[GGA-PBEsol] AlFe3Si2 in P4/mmm, Cr atom occupying a Fe lattice site (next to 4 Al, 6 Fe and 4 Si), sublattice concentration 1/12: DOS within ~0.4 eV of EF = 0.571 states/eV per atom, spin polarization ratio near the Fermi energy = -8.26 %, total magnetic moment per cell = 2.825 μB, maximum atom-resolved spin moment = 1.723 μB
[HSE] Fe6MnCo2 in R-3: total magnetic moment per atom = 2.82 Bohr magnetons per atom
[HISS] (1 1 0) Ni2PtSc3 surface in P4/mmm, t_film = 9.0 Å: work function φ = 3.57 eV
[r²SCAN] (1 1 0) CoRuMgSi surface in F-43m, t_film = 8.2 Å: work function φ = 4.19 eV
[HSEsol+SOC] (0 0 1) PtY2Si surface in P2_1/m, t_film = 21.9 Å (remark: doubtful: it includes the strain energy of another functional's geometry): surface energy = 1.39 J/m^2
[r²SCAN] ordered CoSn0.5Ge0.5 in P2_1/c: bulk modulus K = 144 GPa
[r2SCAN-L] thortveitite-type Y2Si2O7, Mn atom occupying a Si lattice site, sublattice concentration 1/6 (remark: doubtful: it includes the strain energy of another functional's geometry): substitution energy = 4.51 eV
[r²SCAN] (1 1 0) FeN4 surface in P-1, t_film = 3.6 Å: total magnetic moment per atom = 0.40 Bohr magnetons per atom
[PBEsol+DMFT] SnFe2Mn in R-3m, neutral antisite Sn on the Fe sublattice, 32-atom supercell: largest persistent d-electron local moment in the paramagnet = 3.069 μB, largest instantaneous d-shell moment m_inst = 3.322 μB
[r²SCAN] ordered Hf0.2Zr0.8Se1.4Te0.6 in P3m1, Br atom occupying a Se lattice site (site 7 of 7), sublattice concentration 1/21: DOS within ~0.4 eV of EF = 0.268 states/eV per atom
[N12] (0 0 1) wolframite-type VInO4 surface, t_film = 9.8 Å: ionisation energy = 6.73 eV
[GGA-PBEsol] NiRuSr2Si2 in P-4m2: bulk modulus K = 38 GPa
[GGA-PBEsol] (1 0 0) GaPt3Fe surface in C2/c, t_film = 8.7 Å: work function φ = 5.13 eV
[HISS+SOC] GaIn4BAs6 in P1, neutral antisite Ga on the In sublattice (site 4 of 4), 36-atom supercell: calculated max. energy gap near EF = 0.538 eV, calculated energy gap between occupied and unoccupied states = 0.538 eV
[SevenNet-0 (machine-learned potential)] (1 0 0) BiSc2La2Sb surface in I4mm, t_film = 9.0 Å: surface energy = 0.69 J/m^2
[r²SCAN] Zn3Ni2Ge in Fd-3m: DOS within ~0.4 eV of EF = 0.324 states/eV per atom